orthorhombic Ti$_5$Ru$_6$Al (Immm, No. 71), neutral v$_\text{Ru}$ defect (next to 1 Al and 7 Ti), calculated in a cell of 24 atoms
functional: DFT (PBEsol)
near-Fermi-level density of states (DOS, window half-width ≈ 0.4 eV): 0.490 states/eV per atom

Na2ScCrSe4 (P2/m, no. 10), As substitutional on Se (next to 1 Cr, 3 Na and 2 Sc), substitution level 1/16
functional: r2SCAN meta-GGA
cell parameter a: 6.651 Å
unit cell dimension b: 3.811 Å
lattice parameter c: 7.243 Å
average distance from the impurity site to the 6 nearest atoms: 2.815 Å
atomic volume change ΔΩ/Ω$_0$: 0.122 %

orthorhombic TlO$_4$Cl (Pnma, No. 62), (1 0 0) face, 9.3 Å thick
functional: mTASK
ionization potential (IP): 7.40 eV

monoclinic Fe$_4$Pt$_2$Pd$_3$ (C2/m, No. 12), (1 0 0) face, 12.0 Å thick
functional: r2SCAN meta-GGA
average distance from each atom to its closest neighbor: 2.594 Å
slab thickness between the outermost nuclei: 10.80 Å
separation of the closest pair of atoms: 2.528 Å